Simulation summary

1. amorphous Al2O3 with 7.2 OH per 100 Å² of surface, reaction Mo(CO)6 → Mo(CO)5* + CO at a full inhibitor layer of hexanethiol (bound by HexSH + OH* → C6H13S* + H2O; 4.5 per nm²), less one molecule per cell,, 1.11 nm² slab cell, gas phase at 10 Pa: transition-state theory on rev-vdW-DF2//r2SCAN+rVV10 (remark: not checked against measurements; from a constrained structure, not a true saddle; one patch of a glass that a learned potential made; the slab has a lower form; with estimated vibrations) log10 of the net rate per site in s⁻¹, ignoring competing reactions (150 °C) -29.5, log10 of the net rate per site in s⁻¹, ignoring competing reactions (250 °C) -23.9, log10 of the net rate per site in s⁻¹, ignoring competing reactions (350 °C) -20.1
2. bare (111) face of copper, reaction [C4H9S]* + MoO2Cl2 → Cl* + [C4H9S]MoO2Cl at a full inhibitor layer of butanethiol (bound by BuSH → C4H9S* + ½ H2; 6.1 per nm²), less one molecule per cell,, 1.48 nm² slab cell, gas phase at 10 Pa: transition-state theory on optB88-vdW//r2SCAN+rVV10 (remark: not checked against measurements; from a constrained structure, not a true saddle; the top may be a constrained point on the way into the layer; with estimated vibrations) log10 of the net rate per site in s⁻¹, ignoring competing reactions (250 °C) 0.4, log10 of the net rate per site in s⁻¹, ignoring competing reactions (400 °C) 1.5, log10 of the net rate per site in s⁻¹, ignoring competing reactions (550 °C) 2.1
3. amorphous Ta2O5 with 4.7 OH per 100 Å² of surface, reaction O-H* + MoO2Br2 → O-MoO2Br* + HBr, 1.27 nm² slab cell, gas phase at 10 Pa: transition-state theory on HSE06-D3(BJ)//r2SCAN+rVV10 (remark: r2SCAN+rVV10 missed its lab check on sticking probabilities; a lower path may exist; includes a surface proton's move; one patch of a glass that a learned potential made; the product isn't quite the equation's; the slab has a lower form; with estimated vibrations) log10 of the net rate per site in s⁻¹, ignoring competing reactions (150 °C) 4.2, log10 of the net rate per site in s⁻¹, ignoring competing reactions (250 °C) 4.1, log10 of the net rate per site in s⁻¹, ignoring competing reactions (350 °C) 4.1, log10 of the net rate per site in s⁻¹, ignoring competing reactions (450 °C) 4.1
4. amorphous Si3N4 with surface densities of 4.3 NH2 and 4.3 NH per nm², reaction N-H* + Hf(MeCp)2Me2 → N-Hf(MeCp)2Me* + CH4 (Hf(MeCp)2Me2 = dimethylbis(methylcyclopentadienyl)hafnium) at a full inhibitor layer of acetylacetone (enol) (bound by Hacac + NH2* → C5H7O2* + NH3; 3.4 per nm²), 1.16 nm² slab cell, gas phase at 10 Pa: transition-state theory on ωB97M-V//r2SCAN+rVV10 (remark: not checked against measurements; from a constrained structure, not a true saddle; its edge-sharing tetrahedra may be unusually reactive; one patch of a glass that a learned potential made; the final products' energy is unknown; the slab has a lower form; with estimated vibrations) log10 of the net rate per site in s⁻¹, ignoring competing reactions (150 °C) -96.0, log10 of the net rate per site in s⁻¹, ignoring competing reactions (250 °C) -78.3, log10 of the net rate per site in s⁻¹, ignoring competing reactions (350 °C) -66.2
5. clean (100)-oriented TiN surface, reaction phenol → OPh* + H* (by O-H scission, with the H going to the surface's N), 1.16 nm² slab cell, gas phase at 10 Pa: transition-state theory on r2SCAN+rVV10 (remark: this method missed its lab check on sticking probabilities; the product can fall back, so it assumes a further step that takes 1 s) log10 of the net rate per site in s⁻¹, ignoring competing reactions (150 °C) 3.0, log10 of the net rate per site in s⁻¹, ignoring competing reactions (250 °C) -0.1, log10 of the net rate per site in s⁻¹, ignoring competing reactions (350 °C) -2.2, log10 of the net rate per site in s⁻¹, ignoring competing reactions (450 °C) -3.8
6. bare (110) face of molybdenum, reaction MoCl5 → MoCl4* + Cl* at a full inhibitor layer of benzotriazole (bound by benzotriazole → C6H5N3*; 2.0 per nm²), 1.54 nm² slab cell, gas phase at 10 Pa: transition-state theory on rev-vdW-DF2//r2SCAN+rVV10 (remark: not checked against measurements; an upper limit; the inhibitors move aside, over an unknown barrier; with estimated vibrations) log10 of the net rate per site in s⁻¹, ignoring competing reactions (250 °C) 4.1, log10 of the net rate per site in s⁻¹, ignoring competing reactions (400 °C) 4.1, log10 of the net rate per site in s⁻¹, ignoring competing reactions (550 °C) 4.0
7. bare W(110), reaction [C2H3O2]* + Mo(NtBu)2(NMe2)2 → NMe2* + [C2H3O2]Mo(NtBu)2(NMe2)* (Mo(NtBu)2(NMe2)2 = bis(tert-butylimido)bis(dimethylamido)molybdenum) at a full inhibitor layer of acetic acid (bound by AcOH → C2H3O2* + ½ H2; 7.4 per nm²), less one molecule per cell,, 1.48 nm² cell, gas at 10 Pa: transition-state theory on optB88-vdW//r2SCAN+rVV10 (remark: not checked against measurements; from a constrained structure, not a true saddle; the final products' energy is unknown; with estimated vibrations) log10 of the net rate per site in s⁻¹, ignoring competing reactions (150 °C) -56.2, log10 of the net rate per site in s⁻¹, ignoring competing reactions (250 °C) -46.8, log10 of the net rate per site in s⁻¹, ignoring competing reactions (350 °C) -40.3
8. amorphous HfO2 with 6.7 OH per 100 Å² of surface, reaction PH3 → PH2* + H*, 1.19 nm² slab cell, gas phase at 10 Pa: transition-state theory on HSE06-D3(BJ)//r2SCAN+rVV10 (remark: r2SCAN+rVV10 missed its lab check on sticking probabilities; a lower path may exist; one patch of a glass that a learned potential made; other bonds change too; the product can fall back, so it assumes a further step that takes 1 s; with estimated vibrations) log10 of the net rate per site in s⁻¹, ignoring competing reactions (150 °C) -25.6, log10 of the net rate per site in s⁻¹, ignoring competing reactions (250 °C) -22.9, log10 of the net rate per site in s⁻¹, ignoring competing reactions (350 °C) -21.1, log10 of the net rate per site in s⁻¹, ignoring competing reactions (450 °C) -19.8
9. a-WO3 with 4.1 OH/nm² (W native oxide model), reaction O-H* + Ru(tmm)(CO)3 → O-Ru(CO)3(tmm·H)* (Ru(tmm)(CO)3 = tricarbonyl(trimethylenemethane)ruthenium) at a full inhibitor layer of (dimethylamino)trimethylsilane (bound by SiMe3(NMe2) + H* → SiC3H9* + C2H7N; 2.7 per nm²), less one molecule per cell,, 1.46 nm² slab cell, gas phase at 10 Pa: transition-state theory on optB88-vdW//r2SCAN+rVV10 (remark: not checked against measurements; a higher saddle may lie on the way; no saddle was found; one patch of a glass that a learned potential made; the product can fall back, so it assumes a further step that takes 1 s; the products lie above the transition state; with estimated vibrations) log10 of the net rate per site in s⁻¹, ignoring competing reactions (150 °C) -27.0, log10 of the net rate per site in s⁻¹, ignoring competing reactions (250 °C) -24.5, log10 of the net rate per site in s⁻¹, ignoring competing reactions (350 °C) -22.8
10. amorphous MoO3 with an OH density of 4.1 nm⁻², as a model of native Mo oxide, reaction [C4H9O3P]H* + MoO2Cl2 → [C4H9O3P]MoO2Cl* + HCl at a full inhibitor layer of butylphosphonic acid (bound by BuPO3H2 + OH* → PC4H10O3* + H2O; 3.4 per nm²), less one molecule per cell,, 1.46 nm² slab cell, gas phase at 10 Pa: transition-state theory on ωB97M-V//r2SCAN+rVV10 (remark: not checked against measurements; a structure isn't fully relaxed; from a constrained structure, not a true saddle; one patch of a glass that a learned potential made; the reference layer relaxed to a lower form; with estimated vibrations) log10 of the net rate per site in s⁻¹, ignoring competing reactions (250 °C) -0.1, log10 of the net rate per site in s⁻¹, ignoring competing reactions (400 °C) -0.3, log10 of the net rate per site in s⁻¹, ignoring competing reactions (550 °C) -0.4
11. amorphous SiO2 with 4.1 OH per 100 Å² of surface, reaction O-H* + HfCpCl3 → O-HfCl3* + CpH (HfCpCl3 = trichloro(cyclopentadienyl)hafnium) at a full inhibitor layer of acetic acid (bound by AcOH + OH* → C2H3O2* + H2O; 3.4 per nm²), 1.45 nm² slab cell, gas phase at 10 Pa: transition-state theory on HSE06-D3(BJ)//r2SCAN+rVV10 (remark: not checked against measurements; one patch of a glass that a learned potential made; the slab has a lower form; with estimated vibrations) log10 of the net rate per site in s⁻¹, ignoring competing reactions (150 °C) -22.2, log10 of the net rate per site in s⁻¹, ignoring competing reactions (250 °C) -18.5, log10 of the net rate per site in s⁻¹, ignoring competing reactions (350 °C) -15.9
12. wurtzite CoO(0001) with 5.7 bridging OH per nm² (a model of cobalt's native oxide), reaction [C5H7O2]* + MoCl5 → Cl* + [C5H7O2]MoCl4* at a full inhibitor layer of acetylacetone (enol) (bound by Hacac + OH* → C5H7O2* + H2O; 2.8 per nm²), less one molecule per cell,, 1.40 nm² cell, gas at 10 Pa: transition-state theory on rev-vdW-DF2//r2SCAN+rVV10 (remark: not checked against measurements; in the adsorbed product the ligand only bridges to the surface; its electronic state is in doubt; other bonds change too; the product can fall back, so it assumes a further step that takes 1 s; this method nearly closes the oxide's gap; with estimated vibrations) log10 of the net rate per site in s⁻¹, ignoring competing reactions (250 °C) -10.6, log10 of the net rate per site in s⁻¹, ignoring competing reactions (400 °C) -8.1, log10 of the net rate per site in s⁻¹, ignoring competing reactions (550 °C) -6.5
13. bare TiC(100), reaction HfCl4 → HfCl3* + Cl* at a full inhibitor layer of butanethiol (bound by BuSH → C4H9S* + H*; 2.5 per nm²), less one molecule per cell,, 1.21 nm² cell, gas at 10 Pa: transition-state theory on optB88-vdW//r2SCAN+rVV10 (remark: not checked against measurements; the product can fall back, so it assumes a further step that takes 1 s; with estimated vibrations) log10 of the net rate per site in s⁻¹, ignoring competing reactions (150 °C) -12.5, log10 of the net rate per site in s⁻¹, ignoring competing reactions (250 °C) -9.9, log10 of the net rate per site in s⁻¹, ignoring competing reactions (350 °C) -8.2
14. bare (0001) face of ruthenium, reaction Hf(NEtMe)4 → Hf(NEtMe)3* + NEtMe* (Hf(NEtMe)4 = tetrakis(ethylmethylamido)hafnium) at a full inhibitor layer of acetylacetone (enol) (bound by Hacac → C5H7O2* + ½ H2; 2.5 per nm²), less one molecule per cell,, 1.57 nm² slab cell, gas phase at 10 Pa: transition-state theory on rev-vdW-DF2//r2SCAN+rVV10 (remark: not checked against measurements; from a constrained structure, not a true saddle; other bonds change too; the product can fall back, so it assumes a further step that takes 1 s; with estimated vibrations) log10 of the net rate per site in s⁻¹, ignoring competing reactions (150 °C) -15.2, log10 of the net rate per site in s⁻¹, ignoring competing reactions (250 °C) -16.2, log10 of the net rate per site in s⁻¹, ignoring competing reactions (350 °C) -16.8
15. hydroxylated monoclinic ZrO2(-111) with 4.5 bridging OH nm⁻², reaction O-[C5H13O2Si]* + MoO2Cl2 → O-MoO2Cl* + [C5H13O2Si]Cl* at a full inhibitor layer of trimethoxy(propyl)silane (bound by Si(nPr)(OMe)3 + H* → SiC5H13O2* + CH4O; 2.3 per nm²), less one molecule per cell,, 1.33 nm² slab cell, gas phase at 10 Pa: transition-state theory on ωB97M-V//r2SCAN+rVV10 (remark: not checked against measurements; the product can fall back, so it assumes a further step that takes 1 s; with estimated vibrations) log10 of the net rate per site in s⁻¹, ignoring competing reactions (250 °C) -10.7, log10 of the net rate per site in s⁻¹, ignoring competing reactions (400 °C) -8.3, log10 of the net rate per site in s⁻¹, ignoring competing reactions (550 °C) -6.8
16. Si(100)-(2×1), with one H on each dimer atom, carrying the product of Si-H* + MoCl5 → Si-MoCl4* + HCl, reaction MoCl4* + H2 → MoHCl3* + HCl, 1.18 nm² slab cell, gas phase at 10 Pa: transition-state theory on HSE06-D3(BJ)//r2SCAN+rVV10 (remark: not checked against measurements) log10 of the net rate per site in s⁻¹, ignoring competing reactions (150 °C) -6.1, log10 of the net rate per site in s⁻¹, ignoring competing reactions (250 °C) -4.4, log10 of the net rate per site in s⁻¹, ignoring competing reactions (350 °C) -3.3, log10 of the net rate per site in s⁻¹, ignoring competing reactions (450 °C) -2.5
17. AlN(0001) slab in which three of every four top aluminum atoms carry NH2 and the fourth carries NH3, reaction N-H* + Hf(NEtMe)4 → N-Hf(NEtMe)3* + HNEtMe (Hf(NEtMe)4 = tetrakis(ethylmethylamido)hafnium), 1.00 nm² slab cell, gas phase at 10 Pa: transition-state theory on rev-vdW-DF2//r2SCAN+rVV10 (remark: this method missed its lab check on sticking probabilities; crowded by its periodic images; the polar slab has an unscreened field) log10 of the net rate per site in s⁻¹, ignoring competing reactions (150 °C) -7.4, log10 of the net rate per site in s⁻¹, ignoring competing reactions (250 °C) -6.9, log10 of the net rate per site in s⁻¹, ignoring competing reactions (350 °C) -6.6, log10 of the net rate per site in s⁻¹, ignoring competing reactions (450 °C) -6.3
18. GaN(0001) slab in which three of every four top gallium atoms carry OH and the fourth carries H2O, reaction OH* + BuSH → SBu* + H2O (BuSH = butanethiol), 1.05 nm² slab cell, gas phase at 10 Pa: transition-state theory on ωB97M-V//r2SCAN+rVV10 (remark: r2SCAN+rVV10 missed its lab check on sticking probabilities; a lower path may exist; other bonds change too; the polar slab has an unscreened field; the slab has a lower form) log10 of the net rate per site in s⁻¹, ignoring competing reactions (150 °C) -11.6, log10 of the net rate per site in s⁻¹, ignoring competing reactions (250 °C) -9.9, log10 of the net rate per site in s⁻¹, ignoring competing reactions (350 °C) -8.7, log10 of the net rate per site in s⁻¹, ignoring competing reactions (450 °C) -7.9
19. bare C54 TiSi2(001) surface, reaction [C2H3O2]* + Ru(tmm)(CO)3 → [C2H3O2]Ru(tmm)(CO)2* + CO (Ru(tmm)(CO)3 = tricarbonyl(trimethylenemethane)ruthenium) at a full inhibitor layer of acetic acid (bound by AcOH → C2H3O2* + H*; 3.2 per nm²), 1.57 nm² slab cell, gas phase at 10 Pa: transition-state theory on rev-vdW-DF2//r2SCAN+rVV10 (remark: not checked against measurements; the slab has a lower form; with estimated vibrations) log10 of the net rate per site in s⁻¹, ignoring competing reactions (150 °C) -17.3, log10 of the net rate per site in s⁻¹, ignoring competing reactions (250 °C) -14.4, log10 of the net rate per site in s⁻¹, ignoring competing reactions (350 °C) -12.4
20. amorphous TiO2 with 4.1 OH per nm², reaction [C2H5O]* + Ru(tmm)(CO)3 → [C2H5O]Ru(tmm)(CO)2* + CO (Ru(tmm)(CO)3 = tricarbonyl(trimethylenemethane)ruthenium) at a full inhibitor layer of ethanol (bound by EtOH + OH* → C2H5O* + H2O; 4.1 per nm²), less one molecule per cell,, 1.46 nm² cell, gas at 10 Pa: transition-state theory on r2SCAN+rVV10 (remark: not checked against measurements; an unconfirmed saddle; one patch of a glass that a learned potential made; with estimated vibrations) log10 of the net rate per site in s⁻¹, ignoring competing reactions (150 °C) -13.5, log10 of the net rate per site in s⁻¹, ignoring competing reactions (250 °C) -11.2, log10 of the net rate per site in s⁻¹, ignoring competing reactions (350 °C) -9.5
21. bare (0001) face of cobalt, reaction MoCl5 → MoCl4* + Cl* at a full inhibitor layer of (dimethylamino)trimethylsilane (bound by SiMe3(NMe2) → SiC5H14N* + ½ H2; 2.0 per nm²), 1.47 nm² slab cell, gas phase at 10 Pa: transition-state theory on rev-vdW-DF2//r2SCAN+rVV10 (remark: not checked against measurements; an unconfirmed saddle; the inhibitors move aside, over an unknown barrier; the product can fall back, so it assumes a further step that takes 1 s; with estimated vibrations) log10 of the net rate per site in s⁻¹, ignoring competing reactions (250 °C) -2.6, log10 of the net rate per site in s⁻¹, ignoring competing reactions (400 °C) -2.0, log10 of the net rate per site in s⁻¹, ignoring competing reactions (550 °C) -1.6